Simulation summary

copper dialuminide (CuAl₂) [I4/mcm], vacancy-assisted Y migration, on Al's site, paired with a vacancy of Al / optB86b-vdW on r²SCAN geometries (remark: not checked against measurements) / solute–vacancy binding energy (positive = attractive): 1.46 eV
OsAl [Pm-3m], Ni migration by the vacancy mechanism, on Al's site, paired with a vacancy of Al / optB86b-vdW on r²SCAN geometries (remark: not checked against measurements; in the lowest pair an atom of Os has filled the Al vacancy and left its own site empty) / solute–vacancy binding energy (positive = attractive): 0.18 eV
titanium nitride (TiN) [Fm3̄m], vacancy-assisted Ir migration, on Ti's site, paired with a vacancy of Ti / optB86b-vdW on r²SCAN geometries (remark: not checked against measurements) / solute–vacancy binding energy (positive = attractive): 0.39 eV
ditungsten carbide (W₂C) [P3̄1m], vacancy-assisted Nb migration, on W's site, paired with a vacancy of W / r²SCAN (remark: not checked against measurements) / solute–vacancy binding energy (positive = attractive): 0.04 eV
hafnium carbide (HfC) [Fm3̄m], vacancy-assisted Ge migration, on Hf's site, paired with a vacancy of Hf / optB86b-vdW on r²SCAN geometries (remark: not checked against measurements) / solute–vacancy binding energy (positive = attractive): 2.25 eV
AlIr [Pm3̄m], vacancy-assisted Au migration, on Ir's site, paired with a vacancy of Ir / PBEsol on r²SCAN geometries (remark: not checked against measurements) / solute–vacancy binding energy (positive = attractive): -0.01 eV
TaN [P-6m2], Sb migration by the vacancy mechanism, on N's site, paired with a vacancy of N / RPBE on r²SCAN geometries (remark: not checked against measurements; a structure wasn't relaxed in its final electronic state) / solute–vacancy binding energy (positive = attractive): 0.46 eV
IrSi [Pnma], K migration by the vacancy mechanism, on Si's site, paired with a vacancy of Si, axes b < a < c / PBEsol on r²SCAN geometries (remark: not checked against measurements; may not be converged with the cell's size; the host rearranges differently round the pair and the lone vacancy; in the lowest pair an atom of Ir has filled the Si vacancy and left its own site empty) / solute–vacancy binding energy (positive = attractive): 2.18 eV
AlSc [Pm3̄m], vacancy-assisted K migration, on Sc's site, paired with a vacancy of Sc / RPBE on r²SCAN geometries (remark: not checked against measurements; may not be converged with the cell's size) / solute–vacancy binding energy (positive = attractive): 0.19 eV
niobium trialuminide (NbAl₃) [I4/mmm], vacancy-assisted Ni migration, on Al's site, paired with a vacancy of Al / r²SCAN (remark: not checked against measurements) / solute–vacancy binding energy (positive = attractive): -0.20 eV
rhodium aluminide (RhAl) [Pm3̄m], vacancy-assisted Mo migration, on Rh's site, paired with a vacancy of Rh / PBEsol on r²SCAN geometries (remark: not checked against measurements) / solute–vacancy binding energy (positive = attractive): -0.05 eV
AlTi₂C [P6₃/mmc], vacancy-assisted Y migration, on Al's site, paired with a vacancy of Al / optB86b-vdW on r²SCAN geometries (remark: not checked against measurements) / solute–vacancy binding energy (positive = attractive): -0.02 eV
RuSi [Pm-3m], Ir migration by the vacancy mechanism, on Si's site, paired with a vacancy of Si / optB86b-vdW on r²SCAN geometries (remark: not checked against measurements) / solute–vacancy binding energy (positive = attractive): 0.15 eV
tantalum carbide (TaC) [Fm3̄m], vacancy-assisted Y migration, on Ta's site, paired with a vacancy of Ta / optB86b-vdW on r²SCAN geometries (remark: not checked against measurements) / solute–vacancy binding energy (positive = attractive): -0.06 eV
hafnium nitride (HfN) [Fm3̄m], vacancy-assisted Y migration, on Hf's site, paired with a vacancy of Hf / optB86b-vdW on r²SCAN geometries (remark: not checked against measurements) / solute–vacancy binding energy (positive = attractive): 0.03 eV
titanium disilicide (TiSi₂) [Cmcm], vacancy-assisted In migration, on Si's site, paired with a vacancy of Si, axes a < c < b / PBEsol on r²SCAN geometries (remark: not checked against measurements) / solute–vacancy binding energy (positive = attractive): 0.22 eV
Ta2C [P-3m1], Mg migration by the vacancy mechanism, on Ta's site, paired with a vacancy of Ta / RPBE on r²SCAN geometries (remark: not checked against measurements) / solute–vacancy binding energy (positive = attractive): 0.81 eV
vanadium nitride (VN) [P6̄m2], vacancy-assisted Ga migration, on N's site, paired with a vacancy of N / optB86b-vdW on r²SCAN geometries (remark: not checked against measurements; a structure wasn't relaxed in its final electronic state) / solute–vacancy binding energy (positive = attractive): 0.46 eV
Ti2CN [I41/amd], Zr migration by the vacancy mechanism, an ordered alloy, on Ti's site, paired with a vacancy of Ti / r²SCAN (remark: not checked against measurements) / solute–vacancy binding energy (positive = attractive): 0.15 eV
Ni2Si [Pnma], Ti migration by the vacancy mechanism, on Ni's site, paired with a vacancy of Ni, axes b < a < c / PBEsol on r²SCAN geometries (remark: not checked against measurements) / solute–vacancy binding energy (positive = attractive): 0.28 eV
AlTiN₂ [I4₁/amd], migration of the Rh_N–V_N pair, an ordered alloy / PBEsol on r²SCAN geometries (remark: not checked against measurements) / solute–vacancy binding energy (positive = attractive): 0.91 eV
molybdenum disilicide (MoSi₂) [I4/mmm], vacancy-assisted Cr migration, on Mo's site, paired with a vacancy of Mo / PBEsol on r²SCAN geometries (remark: not checked against measurements; may not be converged with the cell's size) / solute–vacancy binding energy (positive = attractive): 0.05 eV